Calculated properties

Sc3InN4 in Cmmm, -2% uniaxial strain along [001]
functional: HSEsol
computed E_g: 1.73 eV

trigonal Ge₂SbGaTe₅ in P3m1, -0.5% (0001) biaxial strain
functional: WC
computed E_g: 0.00 eV

InB3P4 in P-43m, +2.4% uniaxial strain along [111]
functional: PBEsol0
computed E_g: 1.21 eV

ZrTiSi2 in Pmn21
functional: DFT (r2SCAN)
computed E_g: 0.00 eV

rhombohedral Hf₃ZrMo₈ in R3m, +1.6% (0001) biaxial strain
functional: optB86b-vdW
computed E_g: 0.00 eV

LaLuNi2O6 in Imm2, no spin
functional: PBE+U
computed E_g: 0.00 eV

ReWS2Se2 in P3m1
functional: rev-vdW-DF2
computed E_g: 0.00 eV

orthorhombic nickel digermanide in Cmce
functional: DFT (r2SCAN)
computed E_g: 0.00 eV